Relaxed structures from a DFT study of one He atom in amorphous GeSe2

They can include metastable forms, forms that only their symmetry keeps from distorting, and reference structures, such as a clean host or a free molecule. Many lattices were held, and may come from another functional. Learned potentials proposed many of the starting structures, and made any amorphous part.

A cell of the film with one added He (34 Ge, 1 He and 68 Se atoms), relaxed in r2SCAN+rVV10:
103
Lattice="14.4688 0.1733 -0.3084 0.1747 14.6776 0.3222 -0.3135 0.3205 15.156" pbc="T T T"
Ge 10.184 3.691 0.055
Ge 1.492 3.246 0.346
Se 0.741 5.518 0.487
Se 4.135 7.555 0.55
Se 11.583 9.056 0.596
Ge 2.457 9.215 0.612
Se 6.346 12.488 0.56
Se 12.204 4.722 0.824
Ge 14.366 0.921 0.877
Ge 4.805 14.386 0.949
Ge 6.834 2.905 1.223
Se 8.209 9.949 1.556
Se 0.286 13.034 1.619
Se 10.317 13.095 1.566
Se 12.238 1.483 1.835
Se 6.072 5.086 1.923
Se 9.106 2.831 1.973
Se 5.666 1.153 2.258
Se 1.54 1.996 2.373
Ge 10.161 8.73 2.483
Se 1.391 9.51 2.712
Ge 5.634 11.971 2.742
Se 9.402 6.54 2.823
Ge 11.561 5.549 2.943
Se 3.72 13.303 2.882
Se 5.274 9.62 3.055
Ge 9.118 11.705 3.06
Se 13.304 7.129 3.207
Ge 11.605 14.226 3.219
Ge 3.214 9.643 4.21
Ge 6.14 4.618 4.256
Se 10.434 10.16 4.348
Se 7.347 12.582 4.33
Se 9.913 0.267 4.576
Se 13.157 13.052 4.57
Se 11.511 3.965 4.722
Se 7.328 2.629 4.8
Se 3.965 4.008 5.065
Se 2.611 11.575 5.451
Se 7.04 6.442 5.618
Ge 13.286 7.582 5.55
Se 3.44 7.761 5.61
Se 14.297 9.725 5.555
Ge 5.302 2.299 6.017
Se 4.692 14.753 6.209
Ge 11.688 13.86 6.284
Se 11.094 7.624 6.444
Ge 10.586 5.328 6.455
Ge 1.549 8.294 6.951
Se 8.288 5.231 7.142
Se 10.61 11.885 7.137
Se 0.344 6.268 7.305
Se 12.551 0.658 7.421
Ge 3.145 11.357 7.752
Ge 3.279 0.215 7.92
Se 2.137 2.304 7.938
Se 5.526 11.546 7.887
Ge 10.44 1.854 8.006
Se 6.002 2.776 8.221
Se 11.759 4.142 8.234
Se 1.766 13.223 8.312
Se 2.258 9.461 8.902
Se 3.782 5.835 8.969
Se 12.853 9.309 9.028
Ge 3.902 3.458 9.062
Ge 9.831 12.361 9.323
Se 8.142 14.027 9.621
Ge 6.04 12.855 9.808
Se 8.892 10.263 9.883
Se 9.833 6.984 10.213
Se 4.538 14.588 10.347
Se 10.952 1.321 10.373
Ge 11.118 5.021 10.493
Se 11.738 12.96 10.613
Ge 11.951 7.929 10.734
He -0.026 2.237 10.773
Ge 12.879 10.904 10.777
Se 7.766 3.601 10.887
Ge 3.763 5.544 11.348
Se 13.149 5.956 11.285
Se 3.719 3.172 11.41
Ge 9.996 3.081 11.542
Se 0.601 11.53 11.532
Se 5.808 11.676 11.854
Ge 8.013 10.889 12.003
Se 2.068 6.914 12.25
Se 11.894 9.541 12.467
Se 5.609 6.402 12.617
Ge 7.164 4.645 12.931
Se 7.991 8.92 13.322
Se 9.374 12.263 13.447
Se 10.46 2.269 13.713
Se 14.178 2.347 13.94
Ge 0.552 11.314 13.878
Se 3.179 0.68 14
Se 8.923 5.813 14.021
Se 6.457 2.718 14.073
Ge 2.49 6.261 14.538
Se 0.181 9.025 14.518
Se 13.329 12.959 14.48
Se 3.316 4.021 14.583
Ge 9.344 10.281 14.698
Se 2.731 11.606 14.729

A cell of the film with one added He (34 Ge, 1 He and 68 Se atoms), relaxed in r2SCAN+rVV10:
103
Lattice="14.4688 0.1733 -0.3084 0.1747 14.6776 0.3222 -0.3135 0.3205 15.156" pbc="T T T"
Ge 10.198 3.7 0.078
Ge 1.542 3.193 0.427
Se 0.821 5.469 0.639
Se 4.174 7.549 0.56
Se 11.599 9.019 0.634
Ge 2.473 9.186 0.643
Se 6.377 12.47 0.594
Se 12.218 4.733 0.841
Ge 14.388 0.877 0.914
Ge 4.835 14.368 0.979
Ge 6.86 2.889 1.256
Se 8.232 9.934 1.595
Se 10.331 13.094 1.606
Se 0.296 12.991 1.658
Se 12.251 1.466 1.831
Se 9.134 2.829 2.001
Se 6.099 5.073 1.95
Se 5.697 1.132 2.289
Se 1.572 1.914 2.436
Ge 10.179 8.714 2.526
Se 1.414 9.478 2.75
Ge 5.661 11.956 2.776
Se 9.413 6.526 2.872
Se 3.747 13.288 2.912
Ge 11.576 5.544 2.965
Se 5.296 9.607 3.087
Ge 9.14 11.693 3.093
Se 13.314 7.131 3.231
Ge 11.619 14.229 3.255
Ge 3.237 9.637 4.245
Ge 6.152 4.604 4.283
Se 10.463 10.155 4.38
Se 7.371 12.568 4.367
Se 9.94 0.277 4.621
Se 13.189 13.065 4.593
Se 11.545 3.959 4.742
Se 7.334 2.61 4.828
Se 3.969 3.994 5.068
Se 2.641 11.572 5.487
Ge 13.304 7.584 5.574
Se 14.316 9.726 5.577
Se 7.045 6.421 5.66
Se 3.468 7.766 5.66
Ge 5.299 2.289 6.034
Se 4.672 14.749 6.228
Ge 11.732 13.875 6.314
Ge 10.612 5.328 6.465
Se 11.111 7.625 6.464
Ge 1.563 8.295 6.98
Se 8.318 5.206 7.16
Se 10.696 11.882 7.168
Se 0.358 6.27 7.334
Se 12.598 0.677 7.447
Ge 3.159 11.355 7.795
Ge 3.269 0.217 7.943
Ge 10.486 1.869 8.033
Se 2.127 2.305 7.983
Se 5.543 11.517 7.963
Se 6.007 2.798 8.227
Se 11.786 4.162 8.254
Se 1.771 13.213 8.356
Se 2.254 9.461 8.935
Se 3.754 5.818 9.042
Ge 3.907 3.444 9.099
Se 12.846 9.324 9.051
Ge 9.857 12.395 9.322
Se 8.178 14.083 9.51
Ge 6.091 12.91 9.816
Se 8.904 10.31 9.911
Se 9.827 7.004 10.223
Se 11.018 1.352 10.398
Se 4.563 14.617 10.352
Ge 11.111 5.04 10.503
Se 11.743 12.981 10.65
Ge 11.947 7.941 10.753
Ge 12.873 10.914 10.807
Se 7.773 3.576 10.915
Se 13.137 5.966 11.31
Se 3.773 3.115 11.444
Ge 3.759 5.486 11.415
Ge 10.016 3.092 11.56
Se 0.605 11.511 11.574
He 3.865 9.424 11.887
Se 5.926 11.869 11.938
Ge 8.079 10.948 12.047
Se 2.021 6.779 12.334
Se 11.899 9.54 12.496
Se 5.605 6.372 12.663
Ge 7.175 4.627 12.958
Se 7.994 8.955 13.333
Se 9.48 12.255 13.513
Se 10.496 2.29 13.73
Ge 0.555 11.277 13.918
Se 3.214 0.657 14.025
Se 8.921 5.816 14.044
Se 6.495 2.695 14.106
Se -0.246 2.152 14.3
Se 13.332 12.918 14.524
Se 3.358 3.964 14.649
Ge 2.529 6.203 14.62
Se 0.195 8.986 14.559
Ge 9.369 10.262 14.741
Se 2.733 11.583 14.77

A cell of the film with one added He (34 Ge, 1 He and 68 Se atoms), relaxed in r2SCAN+rVV10:
103
Lattice="14.4688 0.1733 -0.3084 0.1747 14.6776 0.3222 -0.3135 0.3205 15.156" pbc="T T T"
Ge 10.159 3.694 0.062
Ge 1.462 3.258 0.31
Se 0.685 5.523 0.429
Se 6.342 12.498 0.547
He 7.191 7.381 0.595
Se 4.081 7.552 0.564
Se 11.588 9.081 0.592
Ge 2.427 9.232 0.605
Ge 14.344 0.935 0.843
Se 12.175 4.735 0.829
Ge 4.788 14.386 0.944
Ge 6.803 2.901 1.244
Se 8.22 9.997 1.541
Se 0.251 13.047 1.586
Se 10.323 13.115 1.556
Se 12.231 1.508 1.827
Se 9.08 2.851 1.986
Se 5.996 5.05 1.968
Se 5.646 1.137 2.266
Se 1.522 2.009 2.334
Ge 10.158 8.759 2.474
Se 1.375 9.541 2.708
Ge 5.632 11.972 2.728
Se 9.384 6.575 2.83
Ge 11.533 5.564 2.949
Se 3.706 13.288 2.868
Se 5.275 9.62 3.038
Ge 9.123 11.734 3.054
Se 13.282 7.141 3.201
Ge 11.613 14.243 3.206
Ge 3.212 9.644 4.192
Ge 6.112 4.599 4.295
Se 10.433 10.185 4.342
Se 7.34 12.594 4.319
Se 9.914 0.278 4.56
Se 13.171 13.08 4.559
Se 11.48 3.98 4.726
Se 7.304 2.61 4.827
Se 3.943 4.004 5.128
Se 2.619 11.569 5.448
Ge 13.272 7.593 5.545
Se 7.027 6.435 5.627
Se 3.423 7.748 5.576
Se 14.292 9.733 5.551
Ge 5.283 2.283 6.049
Se 4.657 14.747 6.221
Ge 11.702 13.892 6.27
Se 11.08 7.64 6.442
Ge 10.57 5.344 6.466
Ge 1.545 8.29 6.932
Se 10.644 11.911 7.125
Se 8.275 5.238 7.163
Se 0.332 6.272 7.293
Se 12.554 0.7 7.406
Ge 3.155 11.345 7.747
Se 5.535 11.541 7.884
Ge 10.439 1.877 8.01
Se 2.11 2.287 7.994
Se 11.751 4.165 8.241
Se 5.991 2.747 8.252
Se 1.757 13.196 8.317
Ge 3.43 14.879 8.261
Se 2.273 9.439 8.885
Se 3.785 5.823 8.964
Se 12.841 9.324 9.008
Ge 3.894 3.446 9.087
Ge 9.846 12.397 9.3
Se 8.145 14.053 9.59
Ge 6.053 12.862 9.796
Se 8.915 10.296 9.851
Se 9.819 7.006 10.207
Se 10.963 1.349 10.377
Se 4.528 14.568 10.356
Ge 11.103 5.044 10.501
Se 11.752 12.991 10.595
Ge 11.938 7.953 10.72
Ge 12.877 10.924 10.752
Se 7.75 3.609 10.898
Ge 3.763 5.56 11.346
Se 13.133 5.982 11.287
Se 3.711 3.188 11.437
Ge 9.984 3.099 11.548
Se 0.609 11.523 11.507
Se 5.838 11.683 11.842
Ge 8.049 10.915 11.976
Se 2.065 6.941 12.227
Se 11.886 9.572 12.447
Se 5.605 6.421 12.62
Ge 7.148 4.656 12.942
Se 8.048 8.947 13.283
Se 9.397 12.298 13.426
Se 10.441 2.275 13.717
Se 14.163 2.349 13.899
Ge 0.542 11.323 13.852
Se 3.166 0.682 13.994
Se 8.921 5.816 14.013
Se 6.431 2.734 14.088
Se 13.319 12.983 14.431
Ge 2.447 6.282 14.518
Se 0.154 9.043 14.51
Se 3.294 4.052 14.579
Ge 9.36 10.319 14.686
Se 2.717 11.613 14.713

A cell of the film with one added He (34 Ge, 1 He and 68 Se atoms), relaxed in r2SCAN+rVV10:
103
Lattice="14.2692 0.4928 0.2556 0.4714 14.204 0.0246 0.2429 0.0458 15.202" pbc="T T T"
Ge 5.175 4.422 0.282
Se 6.732 6.178 0.304
Se 2.992 5.291 0.407
Se 10.639 5.398 0.404
Ge 3.234 9.083 0.813
Se 5.483 10.185 0.769
Se 1.724 11.287 0.873
Se 9.366 11.57 0.914
Ge 3.505 13.125 0.941
Se 1.534 0.78 1.458
Se 12.192 9.245 1.678
Ge 10.589 13.48 1.682
Ge 7.955 2.557 1.829
Se 8.837 7.991 2.227
Se 5.561 3.009 2.274
Ge 10.103 9.972 2.486
Se 0.524 6.47 2.644
Se 8.23 0.405 2.717
Ge 4.963 10.687 2.969
Se 12.577 13.335 3.027
Se 8.81 4.328 3.175
Se 4.322 12.964 3.203
Se 3.251 9.108 3.348
Se 5.325 6.83 3.509
Ge 13.094 8.403 3.701
Ge 6.529 4.735 3.893
Ge 7.254 8.198 3.967
Se 3.095 4.548 4.3
Se 6.797 10.454 4.483
Ge 0.949 5.379 4.724
Se 10.02 10.889 4.664
Ge 12.229 11.673 4.726
Se 14.109 10.255 4.763
Se 11.067 1.43 5.086
Se 11.415 7.459 5.1
Se 0.961 13.67 5.338
Se 13.528 4.303 5.522
Se 6.244 3.47 5.896
Se 8.188 7.191 5.943
Se 4.318 11.992 6.418
Se 10.235 3.152 6.486
Ge 3.947 3.918 6.454
Se 4.514 8.184 6.539
Ge 12.823 6.3 6.637
Se 0.69 6.862 6.56
Ge 13.111 14.556 6.604
Se 2.426 2.145 6.752
Se 12.142 12.408 6.984
Ge 2.113 12.502 7.085
Ge 6.714 8.262 7.447
Se 5.526 0.666 7.527
Se 1.442 10.289 7.621
Ge 3.824 10.078 7.762
Se 7.308 10.529 7.941
Se 9.49 14.031 8.258
Se 4.033 5.341 8.358
Ge 10.298 1.828 8.459
Ge 3.426 1.018 8.568
Se 11.554 6.053 8.618
Se 12.617 1.342 8.715
Ge 12.696 9.972 8.778
Se 0.518 3.827 9.043
Se 2.255 13.622 9.186
Ge 7.084 0.642 9.312
Se 6.904 7.388 9.643
Se 10.408 9.867 9.716
Ge 2.687 4.203 9.968
Ge 6.561 9.733 10.07
Se 4.223 10.208 10.092
Se 7.347 2.859 10.161
Ge 13.284 5.871 10.28
Se 13.373 11.825 10.331
Se 9.689 2.944 10.446
Se 14.115 8.125 10.526
Se 3.725 2.158 10.624
Se 6.376 13.196 10.555
Ge 11.312 11.305 11.289
Se 2.845 5.618 11.86
Se 12.336 4.635 12.053
Se 10.067 13.204 12.052
Se 7.599 10.105 12.182
Se 8.851 5.762 12.271
Ge 7.815 12.495 12.313
Se 1.67 9.506 12.482
Se 10.135 7.731 12.753
Ge 13.812 9.007 12.775
He 5.081 7.923 12.892
Se 0.96 13.489 12.966
Se 4.324 11.409 13.088
Se 0.883 2.952 13.404
Se 11.852 10.173 13.39
Ge 2.986 3.991 13.626
Ge 11.856 6.339 13.645
Se 5.153 2.931 13.711
Ge 2.063 11.509 13.698
Ge 4.736 13.747 13.749
Se 13.936 7.242 14.333
Se 7.15 13.424 14.349
Ge 8.798 5.041 14.523
Ge 0.542 0.937 14.68
Se 8.474 2.68 14.676
Se 11.711 14.363 14.837
Se 12.503 2.043 15.401

A cell of the film with one added He (34 Ge, 1 He and 68 Se atoms), relaxed in r2SCAN+rVV10:
103
Lattice="14.2692 0.4928 0.2556 0.4714 14.204 0.0246 0.2429 0.0458 15.202" pbc="T T T"
Ge 5.158 4.414 0.287
Se 6.707 6.177 0.293
Se 2.97 5.272 0.42
Se 10.622 5.397 0.406
Ge 3.248 9.084 0.81
Se 5.492 10.195 0.773
Se 1.727 11.28 0.867
Se 9.358 11.561 0.915
Ge 3.504 13.123 0.932
Se 1.526 0.772 1.439
Se 12.192 9.238 1.688
Ge 10.58 13.475 1.675
Ge 7.942 2.552 1.828
He 13.984 4.036 1.877
Se 8.831 7.99 2.231
Se 5.55 3.006 2.28
Ge 10.101 9.968 2.488
Se 8.219 0.398 2.71
Se 0.561 6.529 2.684
Ge 4.965 10.698 2.97
Se 12.567 13.344 3.021
Se 8.798 4.328 3.164
Se 4.318 12.975 3.197
Se 3.254 9.117 3.346
Se 5.32 6.833 3.514
Ge 13.099 8.43 3.723
Ge 6.521 4.734 3.894
Ge 7.249 8.203 3.97
Se 3.094 4.551 4.313
Se 6.795 10.459 4.49
Se 10.017 10.89 4.664
Ge 12.219 11.692 4.728
Ge 0.964 5.413 4.751
Se 14.111 10.292 4.763
Se 11.067 1.445 5.086
Se 11.425 7.476 5.122
Se 0.952 13.679 5.35
Se 13.552 4.323 5.538
Se 6.244 3.461 5.895
Se 8.183 7.195 5.946
Se 4.304 11.994 6.413
Se 10.231 3.166 6.484
Ge 3.95 3.912 6.461
Se 4.506 8.188 6.54
Se 0.69 6.884 6.595
Ge 13.101 14.567 6.612
Ge 12.83 6.308 6.656
Se 2.424 2.143 6.76
Se 12.125 12.423 6.988
Ge 2.104 12.508 7.095
Ge 6.706 8.264 7.448
Se 5.522 0.656 7.531
Se 1.433 10.296 7.633
Ge 3.816 10.082 7.764
Se 7.3 10.529 7.946
Se 9.485 14.04 8.258
Se 4.042 5.339 8.361
Ge 10.286 1.842 8.458
Ge 3.426 1.016 8.575
Se 11.554 6.045 8.628
Se 12.606 1.356 8.722
Ge 12.686 9.972 8.785
Se 0.524 3.828 9.062
Se 2.253 13.624 9.197
Ge 7.078 0.642 9.317
Se 6.894 7.387 9.645
Se 10.399 9.863 9.724
Ge 2.697 4.208 9.977
Ge 6.551 9.73 10.073
Se 4.215 10.213 10.094
Se 7.33 2.859 10.169
Ge 13.281 5.869 10.291
Se 13.363 11.824 10.337
Se 9.673 2.957 10.443
Se 14.104 8.125 10.536
Se 3.734 2.16 10.628
Se 6.37 13.19 10.554
Ge 11.303 11.303 11.294
Se 2.863 5.625 11.87
Se 10.055 13.2 12.047
Se 12.325 4.631 12.058
Se 7.582 10.097 12.189
Se 8.842 5.762 12.271
Ge 7.806 12.489 12.315
Se 1.662 9.501 12.48
Se 10.126 7.731 12.756
Ge 13.803 9.007 12.785
Se 0.96 13.475 12.952
Se 4.327 11.393 13.091
Se 0.878 2.945 13.382
Se 11.842 10.173 13.397
Ge 2.976 3.987 13.628
Ge 11.844 6.337 13.649
Se 5.137 2.918 13.721
Ge 2.064 11.502 13.693
Ge 4.734 13.736 13.739
Se 13.925 7.237 14.339
Se 7.146 13.423 14.349
Ge 8.781 5.039 14.522
Ge 0.534 0.929 14.66
Se 8.462 2.677 14.676
Se 11.701 14.336 14.82
Se 12.487 2.024 15.365

A cell of the film with one added He (34 Ge, 1 He and 68 Se atoms), relaxed in r2SCAN+rVV10:
103
Lattice="14.2692 0.4928 0.2556 0.4714 14.204 0.0246 0.2429 0.0458 15.202" pbc="T T T"
Ge 5.176 4.424 0.284
Se 6.726 6.186 0.292
Se 2.992 5.289 0.425
Se 10.635 5.405 0.403
Ge 3.228 9.084 0.8
Se 5.476 10.187 0.764
Se 1.717 11.29 0.871
Se 9.372 11.568 0.908
Ge 3.502 13.124 0.942
Se 1.541 0.788 1.459
Se 12.194 9.242 1.677
Ge 10.6 13.479 1.665
Ge 7.965 2.566 1.817
Se 8.838 7.988 2.22
Se 5.57 3.006 2.27
Ge 10.103 9.97 2.482
Se 0.521 6.467 2.65
Se 8.24 0.41 2.687
Ge 4.956 10.678 2.965
Se 12.578 13.338 3.025
Se 8.812 4.333 3.172
Se 4.316 12.956 3.205
Se 3.243 9.099 3.336
Se 5.322 6.819 3.504
Ge 13.092 8.403 3.704
Ge 6.53 4.729 3.893
Ge 7.252 8.185 3.958
Se 3.09 4.541 4.305
Se 6.792 10.436 4.476
Ge 0.948 5.379 4.73
Se 10.019 10.884 4.66
Ge 12.225 11.675 4.723
Se 14.105 10.257 4.764
Se 11.059 1.429 5.09
Se 11.413 7.461 5.104
Se 0.961 13.677 5.341
He 7.67 13.278 5.441
Se 13.525 4.305 5.533
Se 6.243 3.462 5.896
Se 8.183 7.184 5.938
Se 4.322 12.001 6.425
Se 10.225 3.148 6.491
Ge 3.947 3.916 6.459
Se 4.505 8.187 6.532
Ge 12.82 6.303 6.643
Se 0.688 6.865 6.564
Ge 13.109 14.559 6.605
Se 2.424 2.145 6.762
Se 12.14 12.41 6.982
Ge 2.116 12.511 7.088
Ge 6.706 8.259 7.438
Se 5.522 0.691 7.552
Se 1.438 10.299 7.618
Ge 3.82 10.081 7.759
Se 7.306 10.523 7.937
Se 9.495 14.03 8.283
Se 4.044 5.341 8.361
Ge 10.299 1.829 8.469
Ge 3.421 1.028 8.587
Se 11.552 6.054 8.623
Se 12.62 1.347 8.715
Ge 12.691 9.975 8.779
Se 0.524 3.839 9.053
Se 2.254 13.624 9.194
Ge 7.087 0.642 9.331
Se 6.897 7.38 9.633
Se 10.402 9.87 9.719
Ge 2.693 4.219 9.98
Ge 6.557 9.723 10.065
Se 4.22 10.202 10.089
Se 7.355 2.855 10.193
Ge 13.283 5.879 10.284
Se 13.364 11.833 10.327
Se 9.699 2.945 10.458
Se 14.113 8.133 10.527
Se 3.715 2.169 10.643
Se 6.371 13.189 10.557
Ge 11.308 11.308 11.29
Se 2.864 5.639 11.87
Se 12.336 4.641 12.056
Se 10.056 13.194 12.069
Se 7.582 10.09 12.184
Se 8.855 5.779 12.262
Ge 7.803 12.482 12.318
Se 1.663 9.524 12.47
Se 10.142 7.744 12.754
Ge 13.812 9.014 12.777
Se 0.972 13.506 12.963
Se 4.319 11.41 13.089
Se 0.88 2.971 13.414
Se 11.854 10.181 13.393
Ge 2.986 4.005 13.634
Ge 11.858 6.347 13.648
Se 5.147 2.934 13.714
Ge 2.058 11.518 13.698
Ge 4.733 13.747 13.751
Se 13.941 7.247 14.333
Se 7.145 13.421 14.351
Ge 8.797 5.053 14.511
Ge 0.548 0.949 14.682
Se 8.477 2.692 14.665
Se 11.726 14.365 14.824
Se 12.509 2.046 15.405

A cell of the film with one added He (34 Ge, 1 He and 68 Se atoms), relaxed in r2SCAN+rVV10:
103
Lattice="14.2692 0.4928 0.2556 0.4714 14.204 0.0246 0.2429 0.0458 15.202" pbc="T T T"
Ge 5.172 4.416 0.284
Se 6.721 6.179 0.297
Se 2.987 5.28 0.419
Se 10.636 5.398 0.406
Ge 3.257 9.084 0.813
Se 5.503 10.192 0.78
Se 1.736 11.28 0.883
Se 9.365 11.568 0.917
Ge 3.514 13.123 0.945
Se 1.548 0.782 1.465
Se 12.193 9.248 1.68
Ge 10.592 13.476 1.682
Ge 7.958 2.558 1.828
Se 8.838 7.992 2.234
Se 5.565 3.008 2.278
Ge 10.104 9.973 2.49
Se 0.526 6.473 2.647
Se 8.232 0.404 2.713
Ge 4.974 10.69 2.978
Se 12.582 13.335 3.024
Se 8.812 4.333 3.17
Se 4.33 12.967 3.207
Se 3.262 9.108 3.349
Se 5.328 6.831 3.515
Ge 13.096 8.406 3.703
Ge 6.532 4.735 3.896
Ge 7.258 8.198 3.976
Se 3.095 4.548 4.301
Se 6.803 10.453 4.497
Ge 0.951 5.382 4.726
Se 10.025 10.894 4.667
Ge 12.234 11.678 4.726
Se 14.112 10.257 4.764
Se 11.067 1.432 5.062
Se 11.417 7.462 5.101
Se 0.965 13.676 5.331
Se 13.528 4.307 5.523
Se 6.245 3.466 5.898
Se 8.186 7.189 5.952
Se 4.312 11.991 6.418
Se 10.22 3.153 6.456
Ge 3.948 3.918 6.455
Se 4.506 8.186 6.541
Ge 12.824 6.303 6.639
Se 0.692 6.863 6.563
Ge 13.112 14.569 6.587
Se 2.423 2.148 6.754
Se 12.152 12.42 6.981
Ge 2.108 12.507 7.083
Se 5.521 0.659 7.525
Ge 6.705 8.259 7.451
Se 1.434 10.295 7.622
Ge 3.816 10.08 7.766
Se 7.3 10.525 7.947
Se 9.491 14.035 8.255
Ge 10.29 1.84 8.436
Se 4.038 5.342 8.358
Ge 3.425 1.02 8.569
Se 11.556 6.051 8.619
Se 12.613 1.365 8.691
Ge 12.693 9.977 8.781
Se 0.521 3.833 9.053
Se 2.249 13.626 9.185
Ge 7.082 0.642 9.307
Se 6.889 7.383 9.647
Se 10.405 9.867 9.722
Ge 2.693 4.209 9.974
Se 7.33 2.866 10.144
Ge 6.551 9.728 10.074
Se 4.215 10.213 10.096
Ge 13.285 5.881 10.282
Se 13.367 11.833 10.332
Se 9.673 2.971 10.414
Se 14.116 8.134 10.527
Se 3.726 2.16 10.625
Se 6.376 13.194 10.551
Ge 11.31 11.306 11.292
He 12.196 1.3 11.922
Se 2.861 5.625 11.868
Se 12.332 4.647 12.052
Se 10.062 13.201 12.055
Se 7.586 10.099 12.187
Se 8.85 5.771 12.272
Ge 7.811 12.491 12.313
Se 1.667 9.513 12.478
Se 10.132 7.74 12.762
Ge 13.812 9.011 12.779
Se 0.994 13.489 12.976
Se 4.335 11.39 13.101
Se 0.878 2.953 13.412
Se 11.852 10.177 13.394
Ge 2.982 3.992 13.631
Ge 11.853 6.346 13.649
Se 5.144 2.922 13.717
Ge 2.075 11.501 13.71
Ge 4.738 13.736 13.746
Se 13.936 7.245 14.336
Se 7.154 13.427 14.348
Ge 8.795 5.045 14.522
Ge 0.552 0.936 14.691
Se 8.475 2.682 14.676
Se 11.717 14.359 14.839
Se 12.512 2.033 15.418

A cell of the film with one added He (34 Ge, 1 He and 68 Se atoms), relaxed in r2SCAN+rVV10:
103
Lattice="14.2692 0.4928 0.2556 0.4714 14.204 0.0246 0.2429 0.0458 15.202" pbc="T T T"
Se 12.26 1.956 0.222
Ge 5.172 4.387 0.295
Se 6.722 6.151 0.273
Se 2.993 5.266 0.436
Se 10.648 5.371 0.419
Ge 3.245 9.048 0.813
Se 5.496 10.144 0.769
Se 1.742 11.255 0.87
Se 9.365 11.544 0.922
Ge 3.517 13.1 0.935
Se 1.536 0.736 1.477
Se 12.206 9.233 1.681
Ge 10.59 13.452 1.686
Ge 7.965 2.538 1.839
Se 8.85 7.971 2.217
Se 5.573 2.991 2.297
Ge 10.114 9.95 2.49
Se 8.238 0.385 2.724
Se 0.536 6.453 2.654
Ge 4.973 10.661 2.964
Se 12.583 13.317 3.025
Se 8.821 4.314 3.18
Se 4.347 12.943 3.19
Se 3.258 9.089 3.348
Se 5.346 6.811 3.508
Ge 13.109 8.392 3.704
Ge 6.543 4.723 3.903
Ge 7.274 8.182 3.958
Se 3.107 4.548 4.324
Se 6.812 10.437 4.473
Ge 0.956 5.368 4.738
Se 10.031 10.872 4.668
Ge 12.239 11.658 4.726
Se 14.123 10.244 4.762
Se 11.085 1.41 5.093
Se 11.428 7.45 5.102
Se 0.984 13.661 5.34
Se 13.534 4.293 5.536
Se 6.258 3.483 5.922
Se 8.214 7.189 5.936
Se 4.336 11.984 6.409
Se 10.253 3.126 6.502
Ge 3.957 3.924 6.479
Se 4.541 8.173 6.54
Ge 12.828 6.292 6.646
Se 0.693 6.856 6.569
Ge 13.134 14.534 6.604
Se 2.448 2.139 6.768
Se 12.167 12.387 6.986
Ge 2.135 12.494 7.088
Ge 6.747 8.275 7.432
Se 5.548 0.66 7.544
Se 1.463 10.28 7.623
Ge 3.846 10.07 7.757
Se 7.334 10.543 7.933
Se 9.513 13.997 8.264
Se 4.025 5.347 8.388
Ge 10.326 1.792 8.469
Ge 3.448 1.012 8.585
Se 11.557 6.053 8.627
Se 12.646 1.314 8.717
Ge 12.715 9.939 8.79
Se 0.516 3.81 9.04
Se 2.279 13.609 9.192
Ge 7.111 0.612 9.322
Se 6.952 7.398 9.621
Se 10.427 9.842 9.731
Ge 2.674 4.191 9.987
Ge 6.591 9.735 10.06
Se 4.252 10.204 10.087
Se 7.388 2.822 10.178
Ge 13.291 5.856 10.285
Se 13.388 11.808 10.326
Se 9.727 2.899 10.464
Se 14.13 8.106 10.539
Se 3.733 2.156 10.641
Se 6.391 13.177 10.568
Ge 11.333 11.29 11.293
He 5.887 5.242 11.616
Se 2.756 5.591 11.898
Se 12.365 4.623 12.069
Se 10.081 13.184 12.057
Se 7.615 10.085 12.183
Se 8.904 5.751 12.274
Ge 7.831 12.475 12.326
Se 1.686 9.488 12.472
Se 10.172 7.721 12.774
Ge 13.83 8.99 12.79
Se 0.973 13.462 12.974
Se 4.342 11.379 13.088
Se 0.863 2.919 13.448
Se 11.879 10.172 13.401
Ge 2.961 3.962 13.661
Ge 11.881 6.321 13.67
Ge 2.08 11.482 13.697
Ge 4.748 13.72 13.74
Se 5.11 2.866 13.756
Se 13.953 7.237 14.364
Se 7.159 13.402 14.36
Ge 8.81 5.018 14.522
Ge 0.539 0.894 14.704
Se 8.475 2.659 14.685
Se 11.708 14.33 14.84
